Calculated properties

crystal, symmetry, case, method, remark, zirconium-91 principal hyperfine coupling (smallest in magnitude) [MHz], ⁹¹Zr principal hyperfine coupling constant of intermediate magnitude [MHz], zirconium-91 principal hyperfine coupling (largest in magnitude) [MHz]
monoclinic ZrO2, P21/c, "Cl on O's site, charge +2, spin 1/2, on the O site with 3 Zr at a mean 2.09 Å, about C1 symmetry, nucleus: Zr with 6 O at 2.03 to 2.20 Å and 1 Cl at 2.48 Å, 4.2 Å from the atom with the most spin", HSE, this charge is never the stable one; the isotropic part is numerically unsure by about 3 MHz; the isotropic part lacks core polarization, 1.89, 2.22, 2.33
HfZrO4, Pc, "Al on Zr's site, polar orthorhombic phase, Hf and Zr in alternate (001) planes, charge 0, spin 1/2, about C1 symmetry, nucleus: Zr with 7 O at 2.00 to 2.47 Å, 2.47 Å from the atom with the most spin", HSE, "a lower, rearranged state exists; the isotropic part is numerically unsure by about 3 MHz; the isotropic part lacks core polarization", 5.13, 5.70, 5.76